CuRhO2 [P63/mmc], temperature: 500 by Boltzmann equation in r²SCAN+U => mean lattice thermal conductivity at 500 K by the Boltzmann equation in r2SCAN+U 39.57 W/(m K), lattice thermal conductivity in its worst direction at 500 K by the Boltzmann equation in r2SCAN+U 39.33 W/(m K), ratio of the best direction's lattice thermal conductivity to the worst's at 500 K by the Boltzmann equation in r2SCAN+U 1.02, mean width of the phonons, as a share of their frequency, at 500 K by the Boltzmann equation in r2SCAN+U 1.08 %, share of the lattice thermal conductivity that is tunnelling between modes at 500 K by the Boltzmann equation in r2SCAN+U 0.43 %